Compound & System & Functional & Remark & Adsorption energy, negative when adsorption is favourable [eV] \\
\hline
CHF$_{3}$ adsorbed on the α-cristobalite SiO$_{2}$ (101) surface (4.9 single silanols nm⁻²) & molecular adsorption, coverage 0.61 nm⁻² & r2SCAN+rVV10 & this method missed its lab check & -0.33 \\